Simulation summary

| compound | case | method | remark | ε(+3/+2) − E_VBM, InP [eV] |
|---|---|---|---|---|
| V_P near the interface of Al2O3 with the In-terminated (001) face of InP | 2.0 Å into the InP from interface 1, the upper cation-terminated (001) face of InP against Al2O3 | hybrid DFT (HSE06) | one site in one model; a metastable level; this method missed its lab check | 0.58 |